Formula	Symmetry	Case	Theory	Remark	Result
c-boron nitride	-	pair made of a magnesium substitutional on boron and a magnesium substitutional on boron (MgB–MgB), charge -1, spin 1/2, about C2v symmetry, nucleus: B with 4 N at 1.51 to 1.58 Å, 2.95 Å from the atom with the most spin, mean of 4 alike	HSE	in a test radical the isotropic part was over 25% off the all-electron value	A(¹¹B) principal value (smallest in magnitude) -2.94 MHz; intermediate-magnitude principal value of the ¹¹B hyperfine tensor -4.32 MHz; boron-11 HFC principal value (largest in magnitude) -5.30 MHz; core contribution to A_iso(¹¹B) 0.46 MHz
Cl/Si0.5Ge0.5(100)-(2×1) at a coverage of 1 Cl per dimer atom	-	one impact of a neutral 15 eV Ar atom, normal incidence, aimed 0.1 Å from the highest atom (Cl), path passing 0.10 Å from Cl 2.0 Å above the top and 0.75 Å from Ge at the top, slab at 0 K, at peak force on the projectile	RPBE on r2SCAN geometries	not checked against measurements; one trajectory, not a mean	potential energy V (zero for the slab at rest with the projectile far away) 8.63 eV
non-crystalline Sc2O3	-	one N2 molecule, most stable site in a single supercell, center 1.29 Å from the nearest unperturbed host atom, shortest guest–host distance d(N–Sc) = 2.36 Å	rev-vdW-DF2 on r2SCAN+rVV10 geometries	not checked against measurements; a learned potential made the glass; bonds of the glass change; for the intact gas, which may also react with the glass	insertion energy (from the gas phase, negative when bound) 1.89 eV
initially bare MgO(100) surface with O replaced by 2 F (2.8 per nm²)	-	recoil ejection of Mg from the surface, single trajectory, topmost Mg bonded to 4 F atoms of the slab and given 16.22 eV of kinetic energy along the outward normal, 1.41 nm² supercell, T = 0 K	r2SCAN molecular dynamics	-	kinetic energy of the magnesium atom's motion normal to the surface at 4.79 fs into the trajectory 15.49 eV; kinetic energy of the magnesium atom's motion normal to the surface at 9.8 fs into the trajectory 13.13 eV; kinetic energy of the magnesium atom's motion normal to the surface at 14.41 fs into the trajectory 10.33 eV; kinetic energy of the magnesium atom's motion normal to the surface at 20.87 fs into the trajectory 6.99 eV; kinetic energy of the magnesium atom's motion normal to the surface at 28.7 fs into the trajectory 4.94 eV; kinetic energy of the magnesium atom's motion normal to the surface at 36.25 fs into the trajectory 3.86 eV
aqueous cleavage of the Si-O bond of Si(OH)3-OPO(OH)2 (a cluster model of phosphosilicate glass) by HF2⁻ with NH4⁺	-	3 more waters included explicitly, 1 mol dm⁻³ etchant with its components already associated, proceeds associatively	r2SCAN-D4/SMD//B3LYP-D4	this method missed its lab check; the change with temperature is unreliable	log₁₀(k_TST/s⁻¹) per bond (80 °C, [preassociated etchant] = 1 M) 7.9
attack of water that breaks the Si–Si bond of the SiGe cluster model Si(OH)3-Si(SiH3)2GeH3 in the aqueous phase	-	microsolvated by 3 additional waters, in pure water, associative channel	LC-ωPBE-D3(BJ)/SMD//B3LYP-D4	this method missed its lab check	ΔG‡ at 25 °C (maximum rise in G from the reactants or any prior minimum) 86.9 kJ/mol; common logarithm of the transition-state theory (TST) rate per bond per second in pure water at 25 °C -2.4
reaction 1/2 [ScI3]2(g) + 5/2 SiH4(g) → ScSi(s) + 3/2 SiI2(g) + 5 H2(g)	-	-	RPBE//rev-vdW-DF2	this method missed its lab check, putting depositions too far uphill	reaction energy from total electronic energies 3.16 eV; thermodynamic driving force as ΔG of reaction at 200 °C, each gas at 1 bar 0.94 eV; thermodynamic driving force as ΔG of reaction at 300 °C, each gas at 1 bar 0.53 eV; thermodynamic driving force as ΔG of reaction at 400 °C, each gas at 1 bar 0.10 eV
Ge(111) terminated with 1 ML H (one per top Ge atom) and carrying an extra 3.2 H/nm²	-	reaction 1/2 H2(g) → H(surface), 1.25 nm² supercell	r2SCAN+rVV10	this method missed its lab check on metals; a rebuilt layer, which a real surface needn't reach	ΔEr averaged over coverage from 0 to this value 0.26 eV; average reaction energy from 1.6 per nm² to this coverage 0.14 eV
cubic silicon carbide (SiC)	F-43m	substitutional N on the Si site at the Si-core 90° Shockley partial, Burgers vector 1/6⟨112⟩, line along ⟨110⟩, glide plane (111), core structure: glide set, with the double-period reconstruction, one defect per 12.3 Å of line	r²SCAN	-	nearest-neighbor distance of N at the dislocation core, charge state +1 1.50 Å; q_Löwdin(N) at the dislocation core, defect charge q = +1 -0.44 e; separation between the most favourable binding site and the centre of the dislocation core in charge state +1 1.3 Å; excess Voronoi volume, in the undecorated dislocation core, of the lowest-energy site for defect charge +1 10.9 %
bare bixbyite Y2O3(111)	-	Cl atom (bonded to Mo, and to Y of the surface; Cl-Mo 2.42 Å, Cl-surface Y 3.08 Å) of intact adsorbed MoO2Cl2, coverage 0.52 per nm²	PBEsol ΔSCF on r2SCAN+rVV10 geometries	not checked against measurements; partly dissociated, with a bond stretched by over 18%; at best metastable, as a reacted form is lower	Cl 2p3/2 core-electron binding energy shift (ΔCEBE) relative to Cl bound to Mo in an isolated MoO2Cl2 molecule -2.38 eV
the aqueous conversion of [Hf(C3H2O4)(OH)(H2O)5]⁺ (square antiprismatic, singlet, ligand bound by 2 carboxyl O) to [Hf(C3H2O4)(OH)(H2O)4]⁺ (pentagonal bipyramidal, singlet, ligand bound by 2 carboxyl O)	-	balanced by liquid water; ligand, in any protonation state: malonate	PBE0-D3(BJ)/SMD//B3LYP-D4 with no outer waters	not checked against measurements	standard ΔG at 25 °C -22.1 kJ/mol
MoSi2(110) surface step SiBr2(a) → SiBr(a) + Br(a) (tetragonal phase, Mo/Si-terminated)	-	-	RPBE//rev-vdW-DF2	not checked against measurements	reaction energy with each species adsorbed separately -0.14 eV
β-Si3N4(10-10) covered with NH2 (4.5 nm⁻²) and NH (4.5 nm⁻²)	-	band of the umbrella of CH3 bonded to Si (3 modes per cell) at the reacting site after the step N-H* + SiMe3(NMe2) → N-SiMe3* + HNMe2, 1.3 nm² surface cell	HSE06-D3(BJ)	such values missed their lab check in r2SCAN+rVV10; the product may have lower forms	harmonic band position averaged over modes with intensities as weights 1274 cm-1
gaseous ZrCl3(Me-amd)	-	name: trichloro(N,N'-dimethylacetamidinato)zirconium	G0W0@ωB97X-D3(BJ)//ωB97X-D3(BJ)	not checked against measurements	binding energy of occupied level 13 counted down from the HOMO, degenerate levels counted once 15.1 eV; binding energy of occupied level 14 counted down from the HOMO, degenerate levels counted once 15.5 eV; binding energy of occupied level 15 counted down from the HOMO, degenerate levels counted once 16.5 eV; binding energy of occupied level 16 counted down from the HOMO, degenerate levels counted once 17.1 eV; binding energy of occupied level 17 counted down from the HOMO, degenerate levels counted once 18.1 eV; binding energy of occupied level 18 counted down from the HOMO, degenerate levels counted once 21.9 eV
amorphous phase of In-Ga-Zn-O with 2:1:3 cation stoichiometry	-	O atom (neighbours Zn at 1.90 Å (which has 4 O), Ga at 1.92 Å (4 O), Zn at 1.96 Å (4 O), In at 2.27 Å (6 O); 2.8 Å from the defect) at an O vacancy (charge +2; the missing O was bonded to 2 In and 1 Zn; nearest metals Zn at 2.4 Å, Zn at 2.6 Å, In at 2.7 Å, In at 3.0 Å and In at 3.1 Å)	HSE06 on r2SCAN geometries	such values missed their lab check; a learned potential made the glass	¹⁷O quadrupolar coupling constant C_Q -2.00 MHz; asymmetry parameter of the nuclear quadrupole interaction 0.75
Zr-O bond breaking by OH⁻(aq) in ZrO2 modeled as a Zr(OH)3-OZr(OH)3 cluster	-	reactants plus 6 explicit H2O, etchant conc. 1 M, hydrolysis route	ωB97M-V/C-PCM//B3LYP-D4	this method missed its lab check; the metal has fewer neighbors than in many solids, so may react far more easily than its film; the metal may hold too few waters; ωB97M-V's barriers on metals are below measured ones; forms with a further bridge, which can be much lower, were left out	ΔG‡ at 25 °C (maximum rise in G from the reactants or any prior minimum) 52.6 kJ/mol; log₁₀(k_TST/s⁻¹) per bond (25 °C, [etchant] = 1 M) 3.6
tetragonal hafnium orthosilicate (HfSiO4)	I41/amd	nitrogen substitutional on oxygen (NO), net magnetization 1 μB (q = +2), 0 μB (q = +1), metastable geometry for q = +2	r²SCAN	one charge is never the lowest (negative U); the same atoms are lower as another defect; the spin is unsure	total mass-weighted distortion ΔQ (+2/+1) 2.36 amu^½ Å; largest atom displacement on changing charge state, +2/+1 0.20 Å
reaction Si2H6* → 2 SiH3* on Si-terminated PtSi(011) (axes b < a < c) precovered with 6.3 Cl per nm²	-	supercell area of 1.58 nm²	optB88-vdW//rev-vdW-DF2	not checked against measurements; the surface itself rearranges	reaction energy with each species adsorbed separately -0.39 eV
amorphous phase of In-Ga-Zn-O with 1:3:2 cation stoichiometry	-	In atom (with a share of the trapped electrons; neighbours O at 2.06, 2.24 and 2.30 Å; nearest metal In at 2.91 Å; 1.34 Å from the defect) at an O vacancy (charge 0; the missing O was bonded to 2 In and 1 Ga; nearest metals In at 1.3 Å, In at 1.8 Å, Ga at 2.9 Å, Zn at 3.3 Å and Zn at 3.5 Å)	r²SCAN	not checked against measurements; a learned potential made the glass; with the core hole its sign may differ	In 1s binding energy shift without final-state effects, relative to the In average in the defect-free film 0.36 eV; initial-state In 1s core-level binding energy shift relative to the same atom in the defect-free structure 0.45 eV
gas-phase abstraction WH2Cp2 + Br → WHCp2 + HBr	-	-	transition-state theory with Eckart tunneling on r2SCAN-D4//ωB97X-D3(BJ)	not checked against measurements; in ωB97M-V at 300 °C it's limited by collisions, so only an upper bound; overstated, as the saddle lies below the reactants; strong spin-orbit coupling is left out	log₁₀[k∞(100 °C)/(cm³ molec⁻¹ s⁻¹)] -9.6; log₁₀[k∞(200 °C)/(cm³ molec⁻¹ s⁻¹)] -9.5; log₁₀[k∞(300 °C)/(cm³ molec⁻¹ s⁻¹)] -9.5; log₁₀[k∞(400 °C)/(cm³ molec⁻¹ s⁻¹)] -9.4
amorphous phase of In-Ga-Zn-O with 2:1:2 cation stoichiometry	-	O atom (bonded to 3 In and 1 Zn at 2.02 to 2.31 Å), defect-free, melt-quenched sample 6	r²SCAN	such values missed their lab check; a learned potential made the glass	¹⁷O quadrupolar coupling constant C_Q -2.43 MHz; asymmetry parameter of the nuclear quadrupole interaction 0.36
RhAl	Pm-3m	Li migration by the vacancy mechanism, on Rh's site, paired with a vacancy of Rh	r²SCAN	-	net atomic charge of Li from Bader analysis, lowest-energy state 0.83 e; magnetic moment of Li in the lowest-energy state 0 Bohr magnetons; defect-induced volume change upon relaxation, lowest-energy state -3.7 Å^3; closest Li-Al contact in the lowest-energy structure 2.57 Å; closest Li-Rh contact in the lowest-energy structure 2.95 Å
bond scission H2O(a) → OH(a) + H(a) on Mo(110) with an ethylbenzene adlayer of 1.7 molecules/nm²	-	1.75 nm² cell, PhEt: ethylbenzene	optB88-vdW//rev-vdW-DF2	the same calculation in rev-vdW-DF2 missed its lab check on clean surfaces' barriers; the search may have missed a lower arrangement of the layer; any barrier to entering the layer is left out	apparent activation energy relative to the gas-phase reactant -0.07 eV
α-cristobalite SiO2(101) with 4.9 single silanols per nm², then modified (added HF: 3.7 per nm²)	-	recoil ejection of HF from the surface, kick along the outward normal to the group HF as a whole, which has no covalent bonds to the surface and whose F lies 0.45 Å below the highest atom, 1.63 nm² cell at 0 K	PBEsol on r2SCAN geometries	not checked against measurements	unrelaxed removal energy of neutral HF (all atoms fixed) 1.38 eV